DFT results

RhAu in Fddd
functional: PBEsol+DMFT
calculated energy gap: 0.00 eV